DFT results

| compound | symmetry | case | functional | volume [Å³/atom] |
|---|---|---|---|---|
| V2Co3Cu3 | C2/m | -3% uniaxial strain along [001] | PBEsol | 10.9 |